Computed values

When TaNi2Zn3 (P4/mmm, #123) is calculated with r2SCAN-L, the electronic DOS in a window of about ±0.2 eV centered on the Fermi energy is 0.506 states/eV per atom.